pyrite-type CdS2 in Pa-3 | DFT-HSE06 | formation energy -0.43 eV/atom
Mg7SiN6 in Ibam | DFT-HSE06 | formation energy -0.84 eV/atom
CeRu2Si2 in I4/mmm | r2SCAN+rVV10 | formation energy -0.93 eV/atom
TlAlSiO4 in P21/c | DFT-r2SCAN | formation energy -2.72 eV/atom